Calculated properties

Mo$_{3}$Si(211) (Pm$\bar{3}$n), outer planes as cut: Mo2/Mo2Si2/Mo2/Mo2 at depths of 0.0/0.5/1.0/2.0 Å
functional: optB88-vdW//rev-vdW-DF2
remark: not checked against measurements
surface formation energy: 2.74 J m-2